Calculated properties

trigonal scandium tellurate (Sc₂TeO₆) (#150) was studied in r2SCAN meta-GGA, where its density equals 4.88 g/cm³, its energy above competing phases equals -77 meV/atom and its cohesive energy equals 5.74 eV/atom.

LaB3N4 (P-62c) was studied in r2SCAN meta-GGA, where its formation energy equals -1.35 eV/atom.

Within r2SCAN meta-GGA, rhombohedral CuZn₃₂Se₃₂ (#160) is found to have a formation energy of -0.79 eV/atom.

The (101) facet of orthorhombic Ni₃Ru₂Al₆ (#71) (nonmagnetic calculation) was studied in r2SCAN meta-GGA, where its work function equals 4.30 eV.

Within r2SCAN meta-GGA, rhombohedral RbNaDy₂O₄ (#166) is found to have a bulk modulus of 91 GPa.

Within DFT-LDA, orthorhombic Th₂Si₃S (#63) is found to have a calculated band gap of 0.00 eV.

The (001) surface of TlLaMgTeO6 (P4/nmm) was studied in r²SCAN+rVV10, where its ionization potential equals 4.89 eV.

The (-111) facet of triclinic HgVO₃ (#2) was studied in r²SCAN+rVV10, where its surface energy equals 0.53 J/m2.

Within r2SCAN meta-GGA, the (010) facet of orthorhombic Y₅Rh₄ (#62) is found to have an adsorption energy of whole N2 in r2SCAN of -0.70 eV.

AgAlSeS (Pna21) was studied in HSE06 hybrid DFT, where its calculated band gap equals 2.87 eV.

trigonal Sc₇PbB₁₂Bi (#156) was studied in r²SCAN+rVV10, where its magnetic moment equals 0.00 μB/atom.

Within r2SCAN meta-GGA, monoclinic Zr₁₄N₁₉ (#12) is found to have a formation energy of -1.72 eV/atom.

Within r²SCAN+rVV10, Pb2TiS4 (Pbam) is found to have a bulk modulus of 31 GPa.

Within r2SCAN meta-GGA, the neutral Al vacancy (VAl) in tetragonal Zr₃Ag₂Al (#123) (aluminum chemical potential at its upper limit) is found to have a formation energy of 3.15 eV.

Ni6GaSi (P4/mmm) was studied in r2SCAN meta-GGA, where its largest atomic moment equals 0.28 μB, its magnetisation equals 0.18 T, its size of the spin polarisation at Fermi level equals 74 % and its lead of parallel spins over the best other order equals 13 meV per magnetic atom.

orthorhombic lanthanum dititanate (#36) was studied in HSE06 hybrid DFT, where its magnetic moment equals 0.00 μB/atom.